entrance-channel complex of the gas-phase Nb(OH)3F2 + H2O → Nb(OH)4F + HF protolysis, singlet | ωB97X-D3(BJ) | d(Nb–F) for the bond broken by the reaction 1.93 Å | Mayer bond order of the reaction's scissile Nb–F bond 0.79 | d(H–O) for the bond broken by the reaction 0.97 Å | Mayer bond order of the reaction's scissile H–O bond 0.95 | Nb-O bond distance (bond that forms during the reaction) 2.38 Å | Mayer bond order (MBO) of the Nb–O bond created during the reaction 0.34